DFT results

Si [Fd-3m, No. 227], ordered alloy formed by replacing 1 out of every 16 Si atoms with O, neutral Si15O cell of symmetry Imm2, in shear on (111) along [11-2], other stresses relaxed
functional: RPBE
remark: not checked against measurements; the cell distorts with no load, and only one orientation of that was followed; earlier instabilities weren't tested
τ_ideal (true shear stress, first peak): 6.47 GPa
shear strain (engineering) at peak stress: 28 %
relative change in ideal shear strength τ_max vs. the pure host: -17.1 %